Calculated properties

GGA-PBE predicts that GePdPt3Si3 in No. 6 (+3% biaxial strain in (010), no Poisson relaxation) has a mean nearest-neighbor separation of 2.472 Å, a shortest bond length from Ge to its first coordination sphere of 2.554 Å and a distance from Ge to its farthest first-shell neighbor of 3.032 Å.

PBE+U gives LuCr3Fe4O12 in C2/m a unit-cell edge length a of 10.35 Å, a unit-cell edge length b of 7.748 Å, a unit-cell edge length c of 7.351 Å and a ∠(a, c) of the conventional cell of 133.9 °.

PET-OMAD-S (machine-learned potential) gives F6O4PbZr3 in No. 225 (under 8 GPa pressure) a lowest optical phonon frequency at Γ (imaginary shown as negative) of 64.67 1/cm.

HSE predicts that MgO (magnesia) in No. 123 has a theoretical energy band gap of 3.32 eV. Experimentally, MgO (rock salt, Fm-3m) has a band gap of 7.7 eV.

SevenNet-0 (machine-learned potential) predicts that Cu2Co3Pt in Cmmm has a lowest optical phonon frequency at Γ (imaginary shown as negative) of -95.11 1/cm.

LDA predicts that cubic BaTiO3 in Pm-3m (+3.6% shear strain between [110] and [001]) has an energy difference ΔE with respect to the unstrained lattice of 6.602 meV/atom and a shearing stress (τ) of 4.783 GPa.

GGA-PBE gives ErFeIn3Al in P-1 a unit-cell edge length a of 4.397 Å, a unit-cell edge length b of 7.161 Å and a unit-cell edge length c of 8.468 Å.

GGA-PBE gives HfO4Sn in No. 65 an atomic volume of 12.7 Å^3/atom.